First-principles data

1. V0.125Ti0.875O2 (P42/mnm), random alloy: r2SCAN+U (remark: The cell didn't keep the structure that is given, since the atoms of one kind of site moved 0.10 Å together, so its values are those of a distorted form) ΔE_mix 4.7 meV per atom, interaction parameter Ω 0.128 eV per shared site, total spin moment per atom 0.04 μ_B/atom, density ρ 4.28 g/cm3, V/V_Vegard − 1 0.0 %
2. Zr3O3N2 (Cmcm, #63), Al(Zr), Wyckoff 4c, x = 0, y = 0.19, z = 0.25: r2SCAN with HSE06 band edges (remark: further charges may be stable) charge-state transition level (0/-) referenced to the VBM 0.66 eV, charge-state transition level (0/-) under the CBM 3.42 eV